Formula & Symmetry & Method & Remark & ΔE$_{mix}$ vs. Pmma HfNiBi and Pmma HfNiSb [meV atom⁻¹] \\
\hline
Hf$_4$Ni$_4$BiSb$_3$ (hafnium nickel bismuth antimonide) & Fmm2, No. 42 & PET-OMat-S (machine-learned potential) & doubtful: it includes the strain energy of another functional's geometry & -2.618 \\